Computed values

clean monoclinic HfO2(-111) surface, etch step CH3Cl(g) → CH3 (on 1 O) + Cl (on 1 Hf) (CH3Cl breaking its C-Cl bond), 1.31 nm² cell; r2SCAN+rVV10; chlorine-carbon distance in the transition-state geometry, for the bond that breaks 2.30 angstrom; lower bound on the imaginary frequency of the transition state 529 cm⁻¹
4H-SiC, carbon-site titanium (Ti_C), 4H polytype, hexagonal (h) C site, charge +2, Ti relaxed off the site, like an interstitial beside a vacancy, no free-carrier scattering, averaged over directions; PBEsol (partly with r2SCAN force constants) + T-matrix and Boltzmann transport (remark: the same calculation in r2SCAN missed its lab check on dopants that give free carriers; the defect's scattering is probably a little low; from a small supercell, whose images affect the defect strongly); κph (T = 300 K, n_def = 1 × 10¹⁷ cm⁻³) 423 W m⁻¹ K⁻¹; κph (T = 300 K, n_def = 1 × 10¹⁸ cm⁻³) 401 W m⁻¹ K⁻¹; κL at 300 K with 1 × 10¹⁹ defects/cm³ 297 W m⁻¹ K⁻¹; lattice thermal conductivity (LTC) with 1 × 10^20 defects/cm^3 at T = 300 K 144 W m⁻¹ K⁻¹